Computed values

Within DFT-r2SCAN, monoclinic Hf$_{2}$I$_{3}$Br$_{3}$ (#6) (remark: doubtful: it includes the strain energy of another functional's geometry) is found to have a formation enthalpy of -1.4 eV per atom.
trigonal Hf$_{2}$ZrMoN$_{4}$ (#156) (+0.8% uniaxial strain along [11-20]) was studied in DFT-PBEsol, where its calculated E$_{gap}$ equals 0.0 eV.